With LDA+SOC, we obtain for hexagonal Mn6NiAs2 in No. 189 (remark: doubtful) a DOS within ~0.2 eV of EF of 1.071 states/eV per atom, a maximum spin magnetic moment on a single atom of 2.742 μB and a largest absolute orbital contribution to an atom's magnetic moment of 0.023 μB. Calculations on Cu2CoGeSe4 in I-42m with PBEsol (remark: not the ground state) yield a DOS within ~0.2 eV of EF of 0.554 states/eV per atom, a degree of spin polarisation around EF of -42.03 % and a maximum spin magnetic moment on a single atom of 1.757 μB. With LDA+U+SOC, we obtain for tetragonal ScPtSi in No. 109 a DOS within ~0.2 eV of EF of 0.621 states/eV per atom. Calculations on rhombohedral CaYSe2 in No. 166 (+1.5% biaxial strain in the (0001) plane) with r²SCAN yield a DOS within ~0.2 eV of EF of 0.385 states/eV per atom, an average Fermi velocity of 6.128 10⁵ m/s, an energy difference ΔE with respect to the unstrained lattice of 3.774 meV per atom and a mean biaxial stress (tension positive) of 1.629 GPa. Calculations on A15 Mo3Si in Pm-3n with HSE06 yield a DOS within ~0.2 eV of EF of 0.342 states/eV per atom. With vdW-DF-C09, we obtain for tetragonal Pd2CuAl in No. 123 a DOS within ~0.2 eV of EF of 0.190 states/eV per atom and an average Fermi velocity of 6.705 10⁵ m/s. With optB88-vdW, we obtain for tetragonal NbRu2Ag in No. 123 a DOS within ~0.2 eV of EF of 0.984 states/eV per atom and an average Fermi velocity of 3.472 10⁵ m/s. Calculations on Sc2Se3 in Immm (on the lattice of Ag2Se3) with AM05 yield a DOS within ~0.2 eV of EF of 0.715 states/eV per atom. Calculations on orthorhombic Ta4Mo3Ir in No. 47 (+2.4% biaxial strain in the (001) plane, other dimensions held) with PBEsol yield a DOS within ~0.2 eV of EF of 0.582 states/eV per atom, an energy difference ΔE with respect to the unstrained lattice of 31.78 meV per atom and a mean biaxial stress (tension positive) of 12.32 GPa. Calculations on orthorhombic GaB3N3P in No. 44 with r2SCAN+D3(BJ) (remark: doubtful: it relaxed to a cell whose proportions differ from the given one's by over 8%) yield a DOS within ~0.2 eV of EF of 0.254 states/eV per atom. With rSCAN, we obtain for Ir3CuN in Pm-3m a DOS within ~0.2 eV of EF of 0.636 states/eV per atom. Calculations on tetragonal WAl4 in No. 87 with r²SCAN yield a DOS within ~0.2 eV of EF of 0.468 states/eV per atom. With HSE06, we obtain for cubic Cu2CoSn in No. 216 (on the lattice of Au2CoSn) a DOS within ~0.2 eV of EF of 0.217 states/eV per atom, a degree of spin polarisation around EF of -7.25 % and a maximum spin magnetic moment on a single atom of 2.047 μB. Calculations on tetragonal Zr2RuGe2 in No. 127 (+1% uniaxial strain along [110]) with r²SCAN yield a DOS within ~0.2 eV of EF of 0.318 states/eV per atom, an energy difference ΔE with respect to the unstrained lattice of 1.401 meV per atom and a stress along the uniaxial loading direction (positive for tension) of 2.549 GPa. With HSE06, we obtain for Co5GaAl4 in P4/mmm a DOS within ~0.2 eV of EF of 0.227 states/eV per atom, a Hill shear modulus of 145.2 GPa, a Hill Young's modulus EH of 352.3 GPa, a single-crystal elastic constant C11 of 373.0 GPa, a single-crystal elastic constant C12 of 119.8 GPa and a single-crystal elastic constant C13 of 121.4 GPa. With PBEsol, we obtain for tetragonal Nb2VAu2 in No. 139 a DOS within ~0.2 eV of EF of 0.749 states/eV per atom, a Hill shear modulus of 48.51 GPa, a Hill Young's modulus EH of 134.6 GPa, a single-crystal elastic constant C11 of 254.0 GPa, a single-crystal elastic constant C12 of 171.3 GPa and a single-crystal elastic constant C13 of 169.2 GPa. Calculations on MgAg2Cd in P4/mmm with PBEsol yield a DOS within ~0.2 eV of EF of 0.269 states/eV per atom. Calculations on tetragonal Y2W in No. 139 with LDA yield a DOS within ~0.2 eV of EF of 1.489 states/eV per atom and an average Fermi velocity of 3.312 10⁵ m/s. Calculations on orthorhombic CaLaInSn in No. 38 with LDA yield a DOS within ~0.2 eV of EF of 0.600 states/eV per atom and an average Fermi velocity of 3.138 10⁵ m/s. Calculations on hexagonal La3AuGa5 in No. 189 with SCAN yield a DOS within ~0.2 eV of EF of 0.458 states/eV per atom. With TASK, we obtain for B20 PtAl in No. 198 (-2.4% uniaxial strain along [001]) a DOS within ~0.2 eV of EF of 0.164 states/eV per atom. With r²SCAN, we obtain for V4Ta5 in I4/mmm a DOS within ~0.2 eV of EF of 1.474 states/eV per atom. Calculations on Zr4AsSe5 in C2/m (+2.4% biaxial strain in the (001) plane) with PBEsol yield a DOS within ~0.2 eV of EF of 0.423 states/eV per atom, an energy difference ΔE with respect to the unstrained lattice of 11.65 meV per atom and a mean biaxial stress (tension positive) of 3.284 GPa. Calculations on SnHg4SeTe4 in I4/mmm with PBEsol yield a DOS within ~0.2 eV of EF of 0.454 states/eV per atom.